Calculated properties

| Compound | Space group | Case | Functional | Remark | Result |
|---|---|---|---|---|---|
| Fe2Pd7 | P-62m, No. 189 | - | r2SCAN meta-GGA | - | average DOS within approximately ±0.2 eV of the Fermi level 0.588 states/eV per atom; spin polarization near the Fermi level -47.71 %; largest local spin magnetic moment μ_spin 3.409 μ_B |
| Nb2Ni2Zn3 | C2/m | +2% uniaxial strain along [010], other dimensions held | DFT (PBEsol) | - | average DOS within approximately ±0.2 eV of the Fermi level 0.649 states/eV per atom; strain energy per atom 3.524 meV per atom; uniaxial stress (tension positive) 4.621 GPa |
| Pt5Zn3 | Cmmm, No. 65 | uniaxial strain ε = -2% along [001] | TM | - | average DOS within approximately ±0.2 eV of the Fermi level 0.557 states/eV per atom |
| VMn2Si | P4/mmm | -1.5% biaxial strain in the (001) plane | PBEsol+SOC | - | average DOS within approximately ±0.2 eV of the Fermi level 0.863 states/eV per atom; largest local spin magnetic moment μ_spin 0.446 μ_B; maximum absolute site-resolved orbital moment m_orb 0.008 μ_B |
| Ni3B2 | Immm, No. 71 | uniaxial strain ε = +1% along [001] | MS-PBEl | - | average DOS within approximately ±0.2 eV of the Fermi level 0.345 states/eV per atom |
| Ca8Rh | Fm-3m, No. 225 | - | r2SCAN meta-GGA | doubtful | average DOS within approximately ±0.2 eV of the Fermi level 0.740 states/eV per atom |
| Sc2TiZnN | P4/mmm, No. 123 | uniaxial strain ε = -3% along [001] | MS-B86bl | - | average DOS within approximately ±0.2 eV of the Fermi level 0.546 states/eV per atom; strain energy per atom 12.94 meV per atom; uniaxial stress (tension positive) -8.665 GPa |
| Gd3S2F4 | I4/mmm, No. 139 | uniaxial strain ε = +1.5% along [001] | r2SCAN meta-GGA | doubtful: the average over energy may be far from the value at the Fermi level itself, and can even change the other way | average DOS within approximately ±0.2 eV of the Fermi level 1.177 states/eV per atom |
| CrCo2PdN | P4/mmm | - | r2SCAN meta-GGA | - | average DOS within approximately ±0.2 eV of the Fermi level 0.743 states/eV per atom; spin polarization near the Fermi level -14.80 %; largest local spin magnetic moment μ_spin 2.774 μ_B |
| Pt2Pd5 | C2/m | -2% biaxial strain in the (001) plane | DFT (PBEsol) | - | average DOS within approximately ±0.2 eV of the Fermi level 1.832 states/eV per atom; strain energy per atom 8.751 meV per atom; average of the two in-plane principal stresses (tension taken as positive) -4.839 GPa |
| CdO | Pm-3m | at 12 GPa | DFT (PBEsol) | - | average DOS within approximately ±0.2 eV of the Fermi level 0.236 states/eV per atom; average Fermi velocity 1.655 10⁵ m/s |
| ScTe | P6_3/mmc, No. 194 | (10-10) plane strained biaxially by +0.75% | rSCAN | - | average DOS within approximately ±0.2 eV of the Fermi level 0.601 states/eV per atom |
| A15 V3Au | Pm-3n, No. 223 | - | AM05 | - | average DOS within approximately ±0.2 eV of the Fermi level 1.800 states/eV per atom |
| PdV2AsTe | P2_1/m, No. 11 | - | DFT (PBEsol) | - | average DOS within approximately ±0.2 eV of the Fermi level 0.791 states/eV per atom |
| Fe2Pt | P-3m1 | at 20 GPa | r2SCAN meta-GGA | - | average DOS within approximately ±0.2 eV of the Fermi level 0.874 states/eV per atom; spin polarization near the Fermi level -71.46 %; largest local spin magnetic moment μ_spin 3.161 μ_B |
| ScTa2Ga4 | I4/mmm | +0.75% biaxial strain in the (001) plane | mBEEF | - | average DOS within approximately ±0.2 eV of the Fermi level 0.376 states/eV per atom |
| CoPtO3 | Cmmm, No. 65 | - | r2SCAN meta-GGA | - | average DOS within approximately ±0.2 eV of the Fermi level 0.292 states/eV per atom; spin polarization near the Fermi level -86.84 %; largest local spin magnetic moment μ_spin 2.696 μ_B |
| NbCr2InB4 | Pmmm, No. 47 | lattice fixed to that of VCr2InB4 | HSE06 hybrid DFT | - | average DOS within approximately ±0.2 eV of the Fermi level 0.263 states/eV per atom |
| Au4MnSe4 | I-42m | on the lattice of Au4MnTe4 | r2SCAN meta-GGA | - | average DOS within approximately ±0.2 eV of the Fermi level 0.562 states/eV per atom; spin polarization near the Fermi level 29.51 %; largest local spin magnetic moment μ_spin 4.320 μ_B |
| Hf2NiSi2 | C2/m, No. 12 | - | DFT (PBEsol) | - | average DOS within approximately ±0.2 eV of the Fermi level 0.545 states/eV per atom; G_Hill 90.03 GPa; Hill-averaged Young's modulus 230.8 GPa; Voigt-Reuss-Hill Poisson ratio ν_VRH 0.282; longitudinal wave speed c_L in a polycrystal 5.371 km/s; shear sound speed (polycrystalline) 2.961 km/s |
| MoRu4Al3 | P4/mmm, No. 123 | - | HISS | - | average DOS within approximately ±0.2 eV of the Fermi level 0.213 states/eV per atom; G_Hill 149.4 GPa; Hill-averaged Young's modulus 377.8 GPa; elastic modulus C11 471.2 GPa; elastic modulus C12 173.7 GPa; elastic modulus C13 158.0 GPa |
| CuCdGe2As4 | I-4, No. 82 | (001) plane strained biaxially by +1.2% | DFT (PBEsol) | doubtful: the average over energy may be far from the value at the Fermi level itself, and can even change the other way | average DOS within approximately ±0.2 eV of the Fermi level 0.457 states/eV per atom |
| MoSnO2 | P3m1 | - | HSE03 | - | average DOS within approximately ±0.2 eV of the Fermi level 0.323 states/eV per atom; average Fermi velocity 6.581 10⁵ m/s |
| LiCu2F6 | P321, No. 150 | - | PBEsol+D3(BJ) | - | average DOS within approximately ±0.2 eV of the Fermi level 0.547 states/eV per atom; spin polarization near the Fermi level 1.92 %; largest local spin magnetic moment μ_spin 0.494 μ_B |
| NbRhCu4 | F-43m, No. 216 | - | r2SCAN meta-GGA | - | average DOS within approximately ±0.2 eV of the Fermi level 0.281 states/eV per atom |
| CuTl5 | P4/mmm | - | r2SCAN meta-GGA | - | average DOS within approximately ±0.2 eV of the Fermi level 0.500 states/eV per atom |
| ordered W1.5Mo0.5Si | Fmm2, No. 42 | uniaxially strained by +2% along [100], zero transverse strain | BEEF-vdW | - | average DOS within approximately ±0.2 eV of the Fermi level 0.660 states/eV per atom; strain energy per atom 7.130 meV per atom; uniaxial stress (tension positive) 7.691 GPa |
| Pd6FeAl2 | Fmmm, No. 69 | - | DFT (PBEsol) | - | average DOS within approximately ±0.2 eV of the Fermi level 0.674 states/eV per atom; spin polarization near the Fermi level -50.52 %; largest local spin magnetic moment μ_spin 3.088 μ_B |
| Ba3TaO6 | C2/m, No. 12 | - | DFT-LDA | - | average DOS within approximately ±0.2 eV of the Fermi level 1.104 states/eV per atom |
| VTiSi4 | F222 | -3% biaxial strain in the (001) plane | r2SCAN meta-GGA | - | average DOS within approximately ±0.2 eV of the Fermi level 0.329 states/eV per atom; strain energy per atom 30.48 meV per atom; average of the two in-plane principal stresses (tension taken as positive) -13.10 GPa |
| rock-salt HfN | Fm-3m | - | DFT-LDA | - | average DOS within approximately ±0.2 eV of the Fermi level 0.302 states/eV per atom; average Fermi velocity 11.01 10⁵ m/s |
| Ni3Ag2In | C2, No. 5 | under 5 GPa | r2SCAN meta-GGA | - | average DOS within approximately ±0.2 eV of the Fermi level 0.735 states/eV per atom |